r²SCAN+rVV10 gives α-quartz SiO2(10-10) with 7.6 vicinal silanols per nm², after adsorbing 0.8 HCl per nm² (1.31 nm² cell) (remark: from a provisional projection) a mean H-Cl ICOHP (added H bonded to 1 Cl) of -7.34 eV and a mean H-Cl bond order ICOBI (added H bonded to 1 Cl) of 0.78. r²SCAN on r²SCAN+rVV10 geometries gives a surface Mo atom (bonded to 2 H and 10 Mo; level with the adsorbate-free surface's top heavy atom) beside reacted SiH3 (split into SiH (on Mo) and 2 × H (on Mo)) on uncovered (110) face of molybdenum (coverage 0.89 per nm²) (remark: other products may be lower) a Bader charge of Mo (ground state) of 0.25 e and a Bader charge of Mo (with the core hole, counting its charge) of -0.19 e. r²SCAN+rVV10 predicts that a freestanding (101)-oriented Hf₀.₅Zr₀.₅O₂ thin film 4 cation layers thick, cut from the ferroelectric orthorhombic Pca2_1 phase (polar axis c, Hf and Zr in alternate planes, with 1 × (OH⁻ added on the positive face and H⁺ added on the negative face) per 37 Å² cell) (remark: not checked against measurements) has a mean bond length of OH bound to 2 cations (at the polarization's positive face) of 2.21 Å and a mean Bader charge of OH bound to 2 cations (at the polarization's positive face) of -0.70 e. RPBE ΔSCF on r²SCAN+rVV10 geometries gives a surface Ti atom (bonded to 2 H and 11 Ti; 0.3 Å below the adsorbate-free surface's top heavy atom) beside reacted SiMe3(NHSiMe3) (split into C6H12NSi2 (on Ti) and 7 × H (on Ti)) on uncovered (0001) face of titanium (coverage 0.84 per nm²) (remark: its lab check passed, but had no case like this; other products may be lower) a core-level Ti 2p3/2 binding energy (from the Fermi level, calibrated to one measured line) of 453.36 eV and a core-level Ti 2p3/2 binding-energy shift (relative to the substrate's own line) of -0.37 eV. harmonic transition-state theory on rev-vdW-DF2 gives the reaction NiCp(NO)* → Ni(cyclo[CCHCHCHCH])(NO)* + H* on Al-terminated Ni2Al3(10-11) (remark: this method missed its lab check on barriers; it probably has a faster way to split; only an estimate, as no saddle converged; further bonds break past the saddle) a log10 of the forward rate constant in s⁻¹ (200 °C) of 11.0, a log10 of the forward rate constant in s⁻¹ (300 °C) of 11.5, a log10 of the forward rate constant in s⁻¹ (400 °C) of 11.8, a log10 of the backward rate constant in s⁻¹ (300 °C, per site at unit coverages) of 10.0 and a log10 of the reaction probability per collision from the gas (300 °C) of 0.0. HSE06 on r²SCAN geometries gives an O atom (bonded to 1 In and 3 Zn at 1.95 to 2.09 Å) in amorphous In-Ga-Zn oxide (In:Ga:Zn = 5:1:6) (defect-free, quenched sample 7) (remark: such values missed their lab check; a learned potential made the glass) a quadrupole coupling C_Q of ¹⁷O of 1.86 MHz. HSE06 on r²SCAN geometries gives an In atom (bonded to 6 O at 2.12 to 2.31 Å) in amorphous phase of In-Ga-Zn-O with 1:4:1 cation stoichiometry (defect-free, quenched sample 6) (remark: such values missed their lab check, which had only other elements; a learned potential made the glass) a quadrupole coupling C_Q of ¹¹⁵In of -138 MHz. r²SCAN gives the point defect Bᵢ in ditantalum nitride in P3̄1m, trigonal (most stable site, B takes a site of N and pushes that atom out, B next to 6 Ta, host N displaced off the lattice sites, B taken from B2H6 with release of H2) (remark: not checked against measurements; the lowest interstitial has a host atom off its site, which may take a high barrier to reach; in the undisturbed crystal it would dissolve less, bind to vacancies more strongly and perhaps move faster) a solution energy (without zero-point energy) of 0.23 eV and a solution energy (with zero-point energy) of -0.07 eV.